Calculated properties

Task: estimate the r²SCAN+rVV10 result for the reaction Hf* + 4 F* + 2 THF(g) → Hf vacancy + HfF4(THF)2(g) at a top Hf atom (originally bonded to 6 F; already out on the surface, 6.3 Å from its lattice site) on fluorinated monoclinic HfO2(-111), with 18.3 F per nm² (in a rebuilt form of the surface, 1.31 nm² cell) (remark: not checked against measurements; the surface has many rebuilt forms, and lower ones may exist; the surface is metastable, as it has a lower form).
Answer: total reaction energy per atom removed 0.52 eV

Task: estimate the rev-vdW-DF2//r²SCAN+rVV10 result for the reaction Al* + 3 F* + 2 THF(g) → Al vacancy + AlF3(THF)2(g) at a top Al atom (originally bonded to 6 F) on α-AlF₃(01-12) at its sixfold-coordinated site (surface unit cell of 1.92 nm²) (remark: not checked against measurements).
Answer: total reaction energy per atom removed 2.55 eV

Task: estimate the rev-vdW-DF2//r²SCAN+rVV10 result for the reaction Zr* + 4 F* + SiBr4(g) → ZrF3Br(g) + SiFBr3(g) at the added Zr atom (originally bonded to 6 F) on β-ZrF₄(100) decorated with a single ZrF₄ unit (surface unit cell of 1.54 nm²) (remark: r2SCAN+rVV10 missed its lab check on which materials etch).
Answer: total reaction energy per atom removed 1.09 eV

Q: What does RPBE//r²SCAN+rVV10 give for the etch reaction SnF4(s) + 4 Htfac(g) → Sn(tfac)4(g) + 4 HF(g) (tfac = trifluoroacetylacetonate) of bulk crystalline SnF₄ [I4/mmm] (remark: only r2SCAN+rVV10 has a lab check's verdict)?
A: The total reaction energy per atom removed is 2.10 eV.